{"compound": "InOBr", "space_group": "#129", "method": "r2SCAN+rVV10", "density ρ [g/cm³]": 4.81, "energy above the convex hull of competing phases [meV/atom]": 109, "cohesive energy [eV atom⁻¹]": 3.73}
{"compound": "CdCl2", "space_group": "#166", "method": "HSE06+D3", "total magnetic moment per atom [μ_B/atom]": 0.00}
{"compound": "Al5CuS8(110) surface", "space_group": "#216", "method": "the study of adsorption in HSE06 (starting from r2SCAN+rVV10's structures)", "CO adsorption energy (HSE06) [eV]": -0.74}
{"compound": "ZIF with zinc centers, bromine at ring sites 4 and 5, and chlorine at site 2", "method": "Our DFT code (PBE-D3)", "n": 1.546, "ε_static": 2.72, "largest included sphere diameter [angstrom]": 8.37}
{"compound": "Cu2LaKSb2(0001) surface", "space_group": "#164", "system": "differently terminated", "method": "r2SCAN", "surface energy per unit area [J/m²]": 0.63}
{"compound": "WS2: monolayer WS2 with 3 W removed, structure fa4393", "method": "Our DFT code (PBEsol)", "ΔE vs. initial structure [eV]": 0.30}
{"compound": "cubic double perovskite WMgPb2O6", "method": "r2SCAN", "total magnetic moment per atom [μ_B/atom]": 0.00}
{"compound": "GaAs:Ge ([Ge] = 1.3×10¹⁴ cm⁻³, ε = +0.315%)", "method": "VASP (PBEsol)", "impurity ionization energy [meV]": 24.3, "rms radial extent [nm]": 4.06, "dopant freeze-out temperature [K]": 42.7}
{"compound": "Bi2SnCo3Zr3", "space_group": "#119", "method": "r2SCAN", "density ρ [g/cm³]": 9.30, "energy above the convex hull of competing phases [meV/atom]": 25, "cohesive energy [eV atom⁻¹]": 4.75, "DOS at the Fermi level [per eV per atom]": 0.61}
{"compound": "half-Heusler ZrCoSb", "space_group": "F-43m", "method": "r2SCAN", "density ρ [g/cm³]": 8.09, "energy above the convex hull of competing phases [meV/atom]": -222, "cohesive energy [eV atom⁻¹]": 5.09}
{"compound": "RbKCuP", "space_group": "Pbcm", "method": "r2SCAN+rVV10", "density ρ [g/cm³]": 3.38, "energy above the convex hull of competing phases [meV/atom]": 2, "cohesive energy [eV atom⁻¹]": 2.77}
{"compound": "BaGaSnH", "space_group": "P3m1", "method": "r2SCAN", "volume [Å3/atom]": 24.3}
{"compound": "GaN: GaN with 1 C, 1 Si and 2 H added, and 1 Ga removed, in charge state +2, structure 063faa", "method": "Our DFT code (PBEsol)", "ΔE vs. initial structure [eV]": -3.97}
{"compound": "rock-salt TiC", "method": "r2SCAN", "density ρ [g/cm³]": 4.91, "energy above the convex hull of competing phases [meV/atom]": -48, "cohesive energy [eV atom⁻¹]": 7.13, "DOS at the Fermi level [per eV per atom]": 0.12, "measured": "density = 4.938 g/cm³ (cubic), cohesive energy = 7.15 eV per atom (NaCl type)"}
{"compound": "Ni6La2Ca2H", "space_group": "#8", "system": "without spin polarization", "method": "r2SCAN", "calculated energy gap [eV]": 0.00}
{"compound": "Pb2TlO2Br3", "space_group": "#12", "method": "r2SCAN", "r2SCAN-calculated ε_inf": 5.42}